Calculated properties

- In2TeSe2 (space group I41md), (110) surface: DFT-r2SCAN E<sub>surf</sub> 0.39 J/m2
- Bi4Sb2Te3 (space group P-3m1), (0001) surface: r2SCAN+rVV10 E<sub>surf</sub> 0.16 J/m2
- Sc<sub>2</sub>TiO<sub>5</sub> (023) surface (space group Cmcm): DFT-r2SCAN E<sub>surf</sub> 1.05 J/m2
- HfTaB<sub>3</sub> (101) surface (space group Cmcm): DFT-r2SCAN E<sub>surf</sub> 3.18 J/m2
- Nb<sub>5</sub>W<sub>4</sub> (301) surface (space group I4/mmm): DFT-r2SCAN E<sub>surf</sub> 2.78 J/m2
- Bi<sub>4</sub>O<sub>3</sub>(BO<sub>3</sub>)<sub>2</sub> (101) surface (space group P2<sub>1</sub>/c): r2SCAN+rVV10 E<sub>surf</sub> 0.65 J/m2
- Ba<sub>2</sub>Rh<sub>2</sub>Pb (001) surface (space group Immm): DFT-r2SCAN E<sub>surf</sub> 0.48 J/m2
- η-Hf<sub>3</sub>N<sub>2</sub> (01-18) surface: DFT-r2SCAN E<sub>surf</sub> 2.22 J/m2
- Mo<sub>7</sub>Cr (11-23) surface (space group R-3m): DFT-r2SCAN E<sub>surf</sub> 3.22 J/m2
- spinel CdAl<sub>2</sub>S<sub>4</sub> (100) surface (space group Fd-3m): DFT-r2SCAN E<sub>surf</sub> 0.66 J/m2
- BaMg<sub>2</sub>F<sub>6</sub> (010) surface (space group Pnma): DFT-r2SCAN E<sub>surf</sub> 0.64 J/m2
- Na<sub>3</sub>AuSe<sub>2</sub> (11-20) surface (space group R-3c): r2SCAN+rVV10 E<sub>surf</sub> 0.38 J/m2
- Hf<sub>2</sub>CoCuSn<sub>2</sub> (101) surface (space group I-42d), NM calculation: DFT-r2SCAN E<sub>surf</sub> 2.04 J/m2
- AlB2-type TaB<sub>2</sub> (10-11) surface (space group P6/mmm): DFT-PBEsol E<sub>surf</sub> 1.86 J/m2
- SrPd<sub>3</sub>P<sub>2</sub> (31-2) surface (space group C2/m): RPBE E<sub>surf</sub> 0.65 J/m2
- ErRhGe (102) surface (space group Pnma): DFT-r2SCAN E<sub>surf</sub> 1.56 J/m2
- LaSm3 (space group P63/mmc), (20-21) surface: DFT-r2SCAN E<sub>surf</sub> 0.84 J/m2
- SrCoO<sub>2</sub> (010) surface (space group Cmcm): DFT-r2SCAN E<sub>surf</sub> 0.85 J/m2
- ZrTiAs (114) surface (space group I4/mmm): DFT-r2SCAN E<sub>surf</sub> 1.90 J/m2
- Sn<sub>2</sub>Nb<sub>2</sub>O<sub>7</sub> (001) surface (space group C2/m): DFT-r2SCAN E<sub>surf</sub> 0.21 J/m2
- NaLa(CO<sub>3</sub>)<sub>2</sub> (111) surface (space group Pmc2<sub>1</sub>): DFT-r2SCAN E<sub>surf</sub> 0.75 J/m2
- In<sub>2</sub>ThSe<sub>3</sub> (101) surface (space group P2<sub>1</sub>/m): r2SCAN+rVV10 E<sub>surf</sub> 0.24 J/m2
- Pb<sub>8</sub>HfZr<sub>4</sub>Ti<sub>3</sub>O<sub>24</sub> (001) surface (space group I4mm): DFT-r2SCAN (remark: may be polar) E<sub>surf</sub> 1.44 J/m2
- AgZn<sub>3</sub>InS<sub>5</sub> (10-2) surface (space group P2<sub>1</sub>): DFT-r2SCAN E<sub>surf</sub> 0.36 J/m2
- Nb<sub>36</sub>MnSi<sub>23</sub> (110) surface (space group Pmm2), NM calculation: DFT-PBEsol E<sub>surf</sub> 2.36 J/m2
- tetragonal Pt<sub>2</sub>Si (101) surface: RPBE E<sub>surf</sub> 1.05 J/m2
- K2(H3PO4)(SeO4) (space group Pc), (001) surface: DFT-r2SCAN E<sub>surf</sub> 0.27 J/m2
- Ho<sub>2</sub>Rh<sub>3</sub>Si<sub>5</sub> (010) surface (space group Ibam): DFT-r2SCAN E<sub>surf</sub> 1.57 J/m2
- ZrOsGe (10-11) surface (space group P-62m): DFT-r2SCAN E<sub>surf</sub> 2.17 J/m2
- V<sub>10</sub>Ge<sub>3</sub>Si<sub>3</sub> (001) surface (space group Fmm2): DFT-r2SCAN E<sub>surf</sub> 2.09 J/m2
- Zr2Zn2In (space group Cmmm), (111) surface: DFT-r2SCAN E<sub>surf</sub> 1.57 J/m2
- Y<sub>4</sub>Zr<sub>3</sub>O<sub>12</sub> (20-1) surface (space group P-1): DFT-r2SCAN E<sub>surf</sub> 1.19 J/m2